Within DFT-r2SCAN, InAl4NAs4 (R3m) is found to have a formation energy from the elements of -0.5 eV per atom.